Computed values

Formula  Symmetry  Case  Functional  Calculated band gap [eV]
KCdGaTe3  P1  -  TPSSh  1.03
Y3N  R-3c  -  r2SCAN+SOC  0.00
Li2TlAsO4  I-42m  -  HISS+SOC  4.29
InGa5BAs7  R3m  uniaxially strained by -3% along [0001]  HSE06  0.16